{"compound": "Cr2GdSi2", "space_group": "I4/mmm", "method": "HSE06", "net magnetization [μB/atom]": 2.7}
{"compound": "neodymium orthoarsenate", "space_group": "I41/a", "method": "r2SCAN+SOC", "net magnetization [μB/atom]": 0.5}
{"compound": "Ga3AlMn4Ge4", "space_group": "I4mm", "method": "r2SCAN", "net magnetization [μB/atom]": 0.8}
{"compound": "CrMoW2N4", "space_group": "P-62m", "method": "r2SCAN", "remark": "doubtful", "net magnetization [μB/atom]": 0.2}
{"compound": "Ca3MnGa3Ge2", "space_group": "P-62m", "method": "r2SCAN", "net magnetization [μB/atom]": 0.4}
{"compound": "(110) TiNaCs2Br6 surface", "space_group": "Fm-3m", "system": "7.7 Å slab", "method": "HSE06", "net magnetization [μB/atom]": 0.1}
{"compound": "CrCu8", "space_group": "I4/mmm", "system": "(110) surface, 10.8 Å film", "method": "r2SCAN", "net magnetization [μB/atom]": 0.5}
{"compound": "(110) CrNaK2H6 surface", "space_group": "Fm-3m", "system": "8.5 Å slab", "method": "PBEsol", "net magnetization [μB/atom]": 0.3}
{"compound": "W2Fe3V3Zr2Hf2", "space_group": "R3m", "method": "BEEF-vdW", "net magnetization [μB/atom]": 0.3}
{"compound": "IrNi5PtAg", "space_group": "I212121", "method": "r2SCAN", "remark": "doubtful", "net magnetization [μB/atom]": 0.6}
{"compound": "K2CuVSe4", "space_group": "Fddd", "system": "(100) surface, 5.5 Å film", "method": "HSE06", "net magnetization [μB/atom]": 0.1}
{"compound": "(11-20) VCrRbCl6 surface", "space_group": "P312", "system": "9.3 Å slab", "method": "PBEsol", "net magnetization [μB/atom]": 0.7}